First-principles data

With harmonic transition-state theory on RPBE//rev-vdW-DF2, we obtain for the reaction Ir(MeCp)(cod)* + O* → Ir(MeCp)* + cyclo[CH(O)CH2CH2CHCHCH2CH2CH]* on Ir(211) (cod: 1,5-cyclooctadiene) (remark: a much lower path may exist) a base-10 logarithm of the per-site forward rate constant in s⁻¹ at 200 °C and unit coverages of -13.5, a base-10 logarithm of the per-site forward rate constant in s⁻¹ at 300 °C and unit coverages of -8.6, a base-10 logarithm of the per-site forward rate constant in s⁻¹ at 400 °C and unit coverages of -5.1 and a log10 of the reverse rate constant in s⁻¹ at 300 °C, per site at unit coverages of -17.6.
Calculations on a 4-layer stack of MoS2 in AbA BaB AbA BaB stacking (sites lettered from the bottom, anions in capitals) with optB86b-vdW (remark: not checked against measurements) yield a vdW gap d_vdW between layers 1 and 2 from the bottom (atomic plane to atomic plane) of 3.058 Å, a vdW gap d_vdW between layers 2 and 3 from the bottom (atomic plane to atomic plane) of 3.058 Å and a vdW gap d_vdW between layers 3 and 4 from the bottom (atomic plane to atomic plane) of 3.058 Å.
With RPBE on r2SCAN geometries, we obtain for V_Ir in a-Ir45Ta55 (mean value over the sites sampled) (remark: not checked against measurements; a learned potential made the glass; only 2 sites gave a value; sites were chosen for an easy hop of the host's atom) a barrier for a nearby iridium atom to jump into the vacant site of 0.98 eV.
Calculations on a Si dangling bond (backed by two C and one N) near the interface of nitrided SiO2 on 4H-SiC(11-20) (0.6 Å into the 4H-SiC from interface 2, total charge 0, reaction: Si-H → bare Si + H in a nearby bond) with RPBE (remark: one path at one site in one model; the bonds that change differ from those named; the same calculation in HSE06 missed its lab check) yield a forward reaction barrier of 2.96 eV, a reverse reaction barrier of 0.41 eV and a reaction energy, ΔE of 2.54 eV.
Calculations on a Ga atom (bonded to 4 O; 3.00 Å from the defect) at an O vacancy holding one H (charge +1; as H on metal; the missing O was bonded to 2 In, 1 Ga and 1 Zn; nearest metals In at 2.0 Å, Zn at 2.1 Å, Ga at 2.2 Å, In at 2.8 Å and Zn at 3.2 Å) in a-InGaZnO4 with HSE06 on r2SCAN geometries (remark: such values missed their lab check; a learned potential made the glass) yield a C_Q(⁷¹Ga) of 19.1 MHz.
Calculations on an O atom (bonded to 2 In and 1 Ga; 2.47 Å from the defect) at an O vacancy (charge +2; the missing O was bonded to 3 In and 1 Ga; nearest metals In at 2.1 Å, In at 2.5 Å, In at 2.5 Å, Ga at 2.8 Å and Ga at 3.7 Å) in amorphous InGaZnO_x (In/Ga/Zn molar ratio 3/2/1) with DFT (r2SCAN) (remark: not checked against measurements; a learned potential made the glass; without the cell's charged background, about 0.2 eV higher per unit of positive charge; with the core hole its sign may differ) yield an initial-state O 1s core-level shift (CLS) from the mean O binding energy in the defect-free film of 0.41 eV and an initial-state O 1s core-level binding energy shift relative to the same atom in the defect-free structure of 0.28 eV.
With B3LYP-D4/C-PCM with no outer waters, we obtain for C2H8O7P2 dissolved in water (singlet, closed by a hydrogen bond from an acidic OH to another of its oxygens, protonated at alcohol O and phosphoryl O ×4; ligand, in any protonation state: 1-hydroxyethane-1,1-diphosphonate) an O–H bond length for the most positively charged H of 0.976 Å and a ZPE correction of 336.8 kJ/mol.
With DFT (r2SCAN), we obtain for wurtzite GaN with 16.7% Gd on the cation sublattice (fully relaxed, single Ga40Gd8N48 SQS) (remark: not checked against measurements) a thickness-extensional coupling factor squared, k_t² of 3.8 %.
With LAK + Landauer transport, we obtain for interstitial O at the Σ3 (112)[1-10] STGB in CsCl-structured RuAl (GB solute coverage = 2.29 atoms nm⁻²) (remark: the same calculation in r2SCAN missed its lab check on pure metals' clean boundaries) a solute-induced increase in specific grain boundary resistance of 0.352 fΩ m², an ASR (area-specific resistance) of 1.05 fΩ m², a ⟨R⟩, average electron reflection probability of 58.9 % and a Landauer conductance per unit area of 0.5610 ×10¹⁵ S/m².
With DFT (r2SCAN), we obtain for a substrate-free layer, 1.13 nm thick, parallel to the (110) plane of cubic cobalt disilicide [Fm-3m, No. 225] (slab of 6 atomic layers, ordered O adlayer (5 atoms/nm²) on the top surface, 300 K, transport along [1-10], projected onto atomic spheres) a ballistic conductance fraction on the O adatoms of 1.6 %, a G_layer/G_total (ballistic, layer 1 from the top, Co/Si) of 21.6 %, a G_layer/G_total (ballistic, layer 2 from the top, Co/Si) of 17.0 %, a G_layer/G_total (ballistic, layer 3 from the top, Co/Si) of 15.6 %, a G_layer/G_total (ballistic, layer 4 from the top, Co/Si) of 13.8 % and a G_layer/G_total (ballistic, layer 5 from the top, Co/Si) of 13.2 %.
Calculations on orthorhombic CaSn [Cmcm, No. 63] (r2SCAN-relaxed structure, c < a < b) with LAK + Boltzmann transport with a constant relaxation time (remark: the same calculation in r2SCAN missed its lab check on Hall coefficients for a constant mean free path; a component's sign depends on the scattering that is assumed) yield a low-field Hall coefficient R_0 for H ∥ a at T = 295 K of -8.79 ×10⁻¹⁰ m³/C, an ordinary Hall coefficient for B ∥ b and ω_cτ ≪ 1 at 295 K (R_H < 0 for electrons) of 8.65 ×10⁻¹⁰ m³/C, a low-field ordinary Hall coeff. (295 K, B ∥ c, n-type negative) of 1.39 ×10⁻¹⁰ m³/C and an ordinary ⟨R_H⟩ (295 K, B → 0, orientation average) of 0.416 ×10⁻¹⁰ m³/C.
Calculations on the band of the antisymmetric deformation of CH3 bonded to N (mixed with the antisymmetric deformation of CH3 bonded to C; 6 modes per cell) at the reacting site after the step Si-H* + Hf(NEtMe)4 → Si-Hf(NEtMe)3* + HNEtMe on hydrogen-terminated silicon (100)-(2×1) with one hydrogen atom at each end of every dimer (supercell cross-section 1.2 nm²) with r2SCAN+rVV10 (remark: the product may have lower forms) yield a share of the assigned vibration in the band of 70 %.